Simulation summary

We ran PBE on a nanosheet of BrNZn2 (remark: doubtful) and found that its electron affinity is 3.64 eV. We ran PBEsol on a nanosheet of Ge2S5Sb2 and found that its electron affinity is 4.93 eV. When a sheet of PbS (on the lattice of SnS) is calculated with PBE, the electron affinity is 2.94 eV. We ran PBEsol on a nanosheet of ordered W0.5Mo0.5Se1.5Te0.5 (+1.5% uniaxial strain along a shortest lattice vector) (remark: doubtful) and found that its electron affinity is 4.01 eV. We ran LDA on a nanosheet of Hf2S3Se3Ti (on the lattice of Hf2ZrS3Se3) and found that its electron affinity is 5.52 eV. When a nanosheet of ordered W0.5Mo0.5S2 is calculated with r2SCAN, the electron affinity is 4.27 eV. When a nanosheet of ordered In0.5Ga0.5Se is calculated with HSE03 (remark: doubtful), the electron affinity is 3.86 eV. When a nanosheet of moly disulfide (+1% uniaxial strain in its plane, at right angles to a shortest lattice vector) is calculated with PBE, the electron affinity is 4.31 eV. When a nanosheet of GeSb2SeTe3 is calculated with PBE0@PBE (remark: doubtful), the electron affinity is 4.74 eV. When a nanosheet of ordered InSe0.5S0.5 is calculated with PBE+D3 (remark: doubtful), the electron affinity is 4.67 eV. When a nanosheet of Sb2SnTe4 (+2% biaxial strain in its plane) is calculated with PBEsol, the electron affinity is 4.58 eV. We ran PBE on a sheet of GeBiSbTe4 (+1% biaxial strain in its plane) (remark: doubtful) and found that its electron affinity is 4.48 eV. We ran LDA on a nanosheet of ordered Cd0.75Zn0.25I2 and found that its electron affinity is 4.09 eV. We ran WC on a nanosheet of ordered ZrS0.25Se1.75 (-1.5% biaxial strain in its plane) and found that its electron affinity is 5.28 eV. We ran vdW-DF-cx on a nanosheet of magnesium diiodide (+1.6% uniaxial strain in its plane, at right angles to a shortest lattice vector, other dimensions held) and found that its electron affinity is 2.56 eV. When a nanosheet of PbSe2Zn (+1.5% biaxial strain in its plane) is calculated with PBE (remark: doubtful), the electron affinity is 5.19 eV. When a sheet of ZrSSe (+2% biaxial strain in its plane) is calculated with PBE (remark: doubtful), the electron affinity is 5.15 eV. We ran PBE on a nanosheet of ordered W0.5Mo0.5O3 (remark: doubtful) and found that its electron affinity is 7.05 eV. We ran HSE06 on a nanosheet of zirconium nitride bromide and found that its electron affinity is 4.27 eV. When a nanosheet of ordered InTe0.5Se0.5 (-2% uniaxial strain in its plane, at right angles to a shortest lattice vector) is calculated with LDA (remark: doubtful), the electron affinity is 4.26 eV. We ran PBEsol on a nanosheet of ReSe4V and found that its electron affinity is 4.05 eV. We ran HSE06 on a nanosheet of SbScSeTe2 (-1.2% biaxial strain in its plane) (remark: doubtful) and found that its electron affinity is 4.60 eV. We ran LDA on a nanosheet of InSbTe3 (remark: doubtful) and found that its electron affinity is 4.82 eV. We ran HSE06@PBE on a nanosheet of MgO4Sn3 (remark: doubtful) and found that its electron affinity is 2.50 eV.